Within HSE06 on r2SCAN geometries, an In atom (neighbours O at 2.10, 2.13, 2.23 and 2.33 Å; nearest metal Ga at 2.91 Å; 1.97 Å from the defect) with the most spin in its sphere at an O vacancy (charge +1; the missing O was bonded to 2 In and 1 Ga; nearest metals Ga at 1.9 Å, In at 2.0 Å, In at 2.5 Å, Ga at 3.3 Å and In at 3.7 Å) in low-density amorphous structure of InGaZnO4 at 4.75 grams per cubic centimetre (remark: not checked against measurements; a learned potential made the glass; this method's Ga and In couplings were 30 to 70% too small in two measured radicals; the isotropic part lacks core polarization; this form is never the stable one in HSE06) is found to have an isotropic ¹¹⁵In HFCC of 2645 MHz, a ¹¹⁵In hyperfine coupling tensor principal component (smallest in magnitude) of 2572 MHz, a principal hyperfine parameter Aii of ¹¹⁵In (second largest in magnitude) of 2575 MHz and a largest-magnitude principal value of the ¹¹⁵In hyperfine tensor of 2789 MHz.